crystal  case  theory  remark  result
cubic gallium phosphide  substitutional antimony on the gallium site, charge -1, spin 1/2, about C3v symmetry, nucleus: P with 4 Ga at 2.36 to 2.37 Å, 6.65 Å from the atom with the most spin, mean of 3 alike  PBEsol on HSE06 geometries  -  spin density integrated over the atom's Voronoi cell 0.010 electrons
adatom-reconstructed clean Si(111)-2×2  reaction In(CH3)3(g) → In(CH3)2* + CH3* (dissociative adsorption; In(CH3)2 goes to the Si rest atom and CH3 to the Si adatom) at an adatom and the nearest rest atom (bare Si and bare Si), surface supercell of 1.54 nm²  r2SCAN+rVV10  not checked against measurements  E_ads of the unreacted molecule (negative = bound) -1.17 eV; energy of reaction, from isolated reactants to product -2.87 eV
amorphous In-Ga oxide (In:Ga = 3:1)  In atom (bonded to 5 O; 3.55 Å from the defect) at interstitial H (charge -1; as a hydroxyl; nearest metals In at 2.6 Å, In at 2.6 Å, In at 2.9 Å, In at 3.2 Å and In at 3.5 Å)  r²SCAN  not checked against measurements; a learned potential made the glass; metals trap two of the electrons, and in HSE06 such forms are almost never as stable as charge +1; without the cell's charged background, about 0.2 eV higher per unit of positive charge; with the core hole its sign may differ  initial-state In 1s core-level shift (CLS) from the mean In binding energy in the defect-free film 0.32 eV; initial-state In 1s core-level shift (CLS) from the same atom's binding energy in the pristine structure 0.49 eV
reaction MoO2(acac)2(g) + 3 HCOOH(g) → Mo(s) + 2 CH2CCHC(CH2)OH(g) + 3 CO2(g) + 4 H2O(g)  acac: acetylacetonate  r2SCAN+rVV10//rev-vdW-DF2  this method missed its lab check, putting depositions too far uphill  electronic energy of reaction 5.68 eV; reaction Gibbs energy at 200 °C with all gaseous species at partial pressures of 1 bar 1.81 eV; reaction Gibbs energy at 300 °C with all gaseous species at partial pressures of 1 bar 1.06 eV; reaction Gibbs energy at 400 °C with all gaseous species at partial pressures of 1 bar 0.31 eV
HF-dosed clean amorphous InGaZnO4, 7.7 HF/nm²  recoil ejection of H2O from the surface, H2O with 1 O-Zn bond to the surface given 1.765 eV of translational energy straight out along the normal, its O starting 0.65 Å under the highest atom, single run in a 1.16 nm² cell at 0 K  r2SCAN molecular dynamics  may be off, as the trajectory didn't conserve energy well; a learned potential made the glass  magnetic moment summed over the atomic spheres of the H2O at 13.3 fs 0.00 μ_B; magnetic moment summed over the atomic spheres of the H2O at 26.8 fs 0.00 μ_B; magnetic moment summed over the atomic spheres of the H2O at 44.8 fs 0.00 μ_B; magnetic moment summed over the atomic spheres of the H2O at 64.3 fs 0.00 μ_B; magnetic moment summed over the atomic spheres of the H2O at 85.3 fs 0.00 μ_B; magnetic moment summed over the atomic spheres of the H2O at 109.3 fs 0.00 μ_B
ZB gallium arsenide  substitutional boron on the gallium site neighboring substitutional oxygen on the arsenic site, charge 0, spin 1/2, about C3v symmetry, nucleus: Ga with 4 As at 2.45 to 2.46 Å, 6.51 Å from the atom with the most spin, mean of 3 alike  HSE  this charge is never the stable one  spin density integrated over the atom's Voronoi cell 0.002 electrons; net s-electron spin within the atom's projector augmented-wave sphere 0.001 electrons; N_p↑ − N_p↓ in the atom's PAW sphere 0.001 electrons
unpassivated Al(111) surface  reaction WCl4* → WCl3* + Cl* (further dissociation; following WCl5 → WCl4* + Cl*; the grafted W is bonded to four Al of the surface), surface supercell of 1.10 nm²  r2SCAN+rVV10  not checked against measurements  reaction energy (negative = exothermic) 0.60 eV; ΔE_r (product at best site found) 0.25 eV
gaseous MoO(OMe)  name: methoxooxomolybdenum  G0W0@ωB97X-D3(BJ)//ωB97X-D3(BJ)  not checked against measurements  E_B of occupied level 13 (numbered from the HOMO, degenerate levels grouped) 27.4 eV; E_B of occupied level 14 (numbered from the HOMO, degenerate levels grouped) 30.8 eV